Computed values

LDA run on orthorhombic MgRuIn (Pmmm, no. 47) finished: heat of formation = 0.0 eV per atom
r2SCAN+SOC run on tetragonal TaRu5Si4 (P4/mmm, no. 123) finished: heat of formation = -0.6 eV per atom
PET-OMAD-S (machine-learned potential) run on cubic Au4In7Cu (P-43m, no. 215) finished: heat of formation = -0.2 eV per atom
PBEsol run on In2Al3Sb5 (R-3m) finished: heat of formation = 0.0 eV per atom
r²SCAN run on monoclinic MgCu2SiSSe3 (Cm, no. 8) finished: heat of formation = -0.7 eV per atom
r²SCAN run on trigonal AlBPSb (P3m1, no. 156) finished: heat of formation = -0.2 eV per atom
optB86b-vdW run on tetragonal SrLa2AlC (P4/mmm, no. 123) finished: heat of formation = -0.1 eV per atom
HSE06 run on tetragonal HfTi4MoN6 (P4/mmm, no. 123) (remark: doubtful: it includes the strain energy of another functional's geometry) finished: heat of formation = -1.5 eV per atom